When the Ga-Ga pair ($\mathrm{Ga_{Hf}}$–$\mathrm{Ga_{Hf}}$) in ordered Hf$_{0.5}$Zr$_{0.5}$O$_{2}$ (space group Pc) (polar orthorhombic phase, Hf and Zr in alternate (001) planes, charge -1, spin 1/2, about C1 symmetry, nucleus: Zr with 7 O at 2.03 to 2.29 Å, 2.19 Å from the atom with the most spin) is calculated with HSE06 (remark: this charge is never the stable one; the isotropic part is numerically unsure by about 3 MHz; the isotropic part lacks core polarization), the principal ⁹¹Zr hyperfine value (smallest in size) is 6.27 MHz, the principal ⁹¹Zr hyperfine value (middle in size) is 7.36 MHz and the principal ⁹¹Zr hyperfine value (largest in size) is 7.90 MHz.